Computed values

According to LAK on r2SCAN geometries, an O atom (neighbours Ga at 2.02 Å (which has 5 O), In at 2.06 Å (5 O), In at 2.12 Å (5 O), Zn at 2.40 Å (5 O); 2.55 Å from the defect) at an O vacancy holding two H (charge 0; as two H on metals; the missing O was bonded to 1 In, 1 Ga and 1 Zn; nearest metals Ga at 1.8 Å, Zn at 2.2 Å, In at 2.3 Å, Zn at 2.8 Å and Ga at 3.6 Å) in a-InGaZnO₄ (remark: such values missed their lab check; a learned potential made the glass; includes a lasting rearrangement of the glass) has a ¹⁷O quadrupole coupling constant (C_Q) of 3.84 MHz and an EFG tensor asymmetry of 0.16. At the r2SCAN meta-GGA level, a phosphorus atom occupying a nitrogen lattice site in β-trisilicon tetranitride (charge +2, on the N site with 3 Si at 1.73 Å) (remark: such values missed their lab check; the frozen core may make Si's shifts 10 to 20% too large) shows a Si 2p ΔBE (initial state, defective minus perfect crystal, 3-atom average at 2.2 Å from the defect center) of 1.01 eV and a Si 2p ΔBE (initial state, defective minus perfect crystal, 3-atom average at 3.0 Å from the defect center) of 1.58 eV. According to HSE06-D3(BJ), the band of the symmetric N-H stretch of NH2 bonded to Si (4 modes per cell) at the reacting site after the step N-H* + HfCl4 → N-HfCl3* + HCl on α-cristobalite SiO2(101) with 4.9 NH2 per nm² (1.6 nm² cell) (remark: one of several forms of this termination; the product may have lower forms) has a bond length averaged over the stretching bonds of 1.012 Å. According to PBEsol + Landauer transport, W at the (221)[11̄0] Σ9 STGB of fcc Cu (substituting for Cu, 2.61 solute atoms per nm²) (remark: the same calculation in r2SCAN missed its lab check on pure metals' clean boundaries; may not be converged) has a change in specific resistance relative to the clean grain boundary of 1.03 fΩ m², a resistance–area product (RA) of 1.28 fΩ m², a R̄ of 59.3 % and a G/A (Landauer) of 0.4635 ×10¹⁵ S/m².